Simulation summary

Task: estimate the HSE06 result for Cu8Se3O [F-43m].
Answer: volume 21.2 Å³/atom